First-principles data

r2SCAN+rVV10 gives rocksalt sodium bromide (T/K = 300) a frequency at which the normalised accumulated lattice thermal conductivity reaches 50% of 48 cm^-1 and a frequency at which the normalised accumulated lattice thermal conductivity reaches 90% of 88 cm^-1.